With rev-vdW-DF2, we obtain for O atom adsorbed on the Al/Sc-terminated (111) surface of Al3Sc a shortest O–Al bond length between adsorbate and surface of 1.84 Å and a shortest O–Sc bond length between adsorbate and surface of 2.03 Å. With rev-vdW-DF2, we obtain for OH on the mixed aluminum/iridium-terminated IrAl (110) surface a shortest O–Al bond length between adsorbate and surface of 2.00 Å, a shortest O–Ir bond length between adsorbate and surface of 2.32 Å and an adsorbate O–H bond length of 0.98 Å. With r²SCAN+rVV10, we obtain for iPrOH adsorbed on bare NiAl(110) (molecular adsorbate, areal density 1.08 nm⁻²) a shortest bond from adsorbate O to surface Al of 1.98 Å, a largest-magnitude change in C-O bond length on adsorption (signed) of 0.050 Å and a largest change in C-C bond length on adsorption of -0.012 Å. With r²SCAN+rVV10, we obtain for atomic O adsorbed on hydroxylated α-Al2O3(0001), with 5.1 terminal OH and 5.1 bridging OH per nm² (coverage of 0.73 × 10¹⁴ cm⁻²) (remark: a bond of the surface opens) a shortest bond from adsorbate O to surface Al of 1.87 Å and a minimum O_ads–O_surf bond length of 1.49 Å. With rev-vdW-DF2, we obtain for PO adsorbed on Al-terminated θ-CuAl2(001) a shortest O–Al bond length between adsorbate and surface of 1.77 Å, a shortest P–Al bond length between adsorbate and surface of 2.40 Å and an adsorbate O–P bond length of 1.66 Å. With r²SCAN+rVV10, we obtain for O adatom on clean Al(111) (coverage of 0.91 × 10¹⁴ cm⁻²) a shortest bond from adsorbate O to surface Al of 1.84 Å. With rev-vdW-DF2, we obtain for H2O adsorbed on Al-terminated RuAl(100) precovered with 20.5 O per nm² (periodic surface cell of 1.07 square nanometres) (remark: the surface itself rearranges; the layer has a lower arrangement that the search missed; may include a further rebuilding of the surface) a shortest O–Al bond length between adsorbate and surface of 1.95 Å and a longest oxygen-hydrogen bond length in the adsorbate of 1.03 Å.